DFT results

| Formula | Symmetry | Case | Theory | Remark | net magnetic moment μ [μB/atom] |
|---|---|---|---|---|---|
| tetragonal Fe6GaSn | P4/mmm, no. 123 | strained +2.25% in shear between [100] and [001] | DFT-LDA | - | 1.71 |
| orthorhombic Mn2Co2N | Cmmm, no. 65 | +0.5% [100] uniaxial strain | GGA-PBEsol | - | 1.40 |
| CoSbO4 | I-4m2 | - | GGA-PBE | doubtful | 0.17 |
| γ′-Fe4C | Pm-3m, no. 221 | +0.8% [110] uniaxial strain | AM05 | - | 1.61 |
| cubic Cr3GaO | Pm-3m, no. 221 | constrained to the Cr3GaN lattice | HSE06 hybrid DFT | - | 0.21 |
| rhombohedral PdNi | R-3m, no. 166 | - | revTPSS | - | 0.54 |
| tetragonal CoGa2 | P4/mmm, no. 123 | constrained to the AgGa2 lattice | WC | - | 0.13 |
| tetragonal WVN2 | P4/mmm, no. 123 | - | DFT-LDA | doubtful | 0.05 |
| rhombohedral MnBi2Te4 | R-3m, no. 166 | - | LAK | - | 0.71 |
| tetragonal vanadium(IV) oxide (VO2) | I4/mmm, no. 139 | (100) in-plane biaxial strain of +0.5% | GGA-PBEsol | - | 0.32 |
| monoclinic NiZnO2 | Cm, no. 8 | - | GGA-PBEsol | not the ground state | 0.00 |
| Fe2CoCu | Cmmm | - | GGA-PBE | - | 1.67 |